HSE06@PBE gives the (001) Ruddlesden-Popper Ba₂PbO₄ surface (space group #139) (20.1 Å film) an electron affinity of 2.82 eV.

PBE predicts that SnGeSi₂O₈ (space group #1) has a density of 3.168 g/cm³, a mean distance to the nearest neighbour of 1.691 Å, a lattice constant a of 5.146 Å, a lattice constant b of 5.157 Å, a lattice constant c of 7.415 Å and a mean distance from Sn to its 4 nearest neighbours of 1.965 Å.

PBE predicts that the (001) Zn₂As₃I surface (space group #15) (7.7 Å film) has a surface energy of 0.63 J/m2.

LDA predicts that a neutral Te-on-Sb antisite (site 3 of 3) in BiSbTe2 (space group P3m1) (36-atom cell, from the pure elements) (remark: doubtful) has a defect formation energy of 0.09 eV.

PBEsol predicts that a (001) film of HfC (about 12 Å thick, with Nb for the outermost Hf) has a density of states within about 0.2 eV of the Fermi level of 0.171 states/eV per atom.

SevenNet-0 (machine-learned potential) gives a neutral oxygen-site vacancy (V_{O}) (next to 2 Si) in TiSi₂O₆ (space group #21) (36-atom cell, from the pure elements) a defect formation energy of 5.71 eV.

PBEsol predicts that the (100) Cs₂InAlBr₄Cl₂ surface (space group #139) (7.9 Å film) (remark: doubtful: the cells may differ in a second way, such as a distortion that only some of them made, so their differences needn't come from the stated change) has a calculated smallest direct gap of 3.388 eV.

LDA gives Mn substituting for Co in KCoO2 (space group Cmme) (1 in 8) a substitution energy of -1.57 eV.

When Tl3AsSe3 (R3m) is measured, the band gap is 1.3 eV. HSE06@PBE gives Tl3AsSe3 (space group R3m) a calculated band gap of 0.72 eV.

PBE+D3 predicts that the (10-11) surface of K3P (space group P63/mmc) (8.9 Å film) has an ionization energy of 2.16 eV.

PBE predicts that the (001) ZrB₁₂ surface (space group #225) (3.7 Å film) has a work function of 5.93 eV.

PBEsol predicts that a (110) thin film of ZnSe (about 8 Å thick) has an electron affinity of 3.78 eV.

HSE06 gives an isolated sheet of Al₂SeS (space group #186) (2 layers) a calculated smallest direct gap of 3.342 eV.

PBEsol predicts that an isolated sheet of AlGa₅Se₅S (remark: doubtful) has an ionization energy of 5.90 eV.

When ZrB2 (P6/mmm) is measured, the work function is 3.7 eV (probably effective work function, thermionic emission). PBEsol predicts that the (11-20) surface of AlB2-type ZrB2 (space group P6/mmm) (6.3 Å film) has a work function of 4.01 eV.

SCAN predicts that the (11-20) surface of Al2PAs (space group R3m) (9.9 Å film) has an ionization energy of 5.75 eV.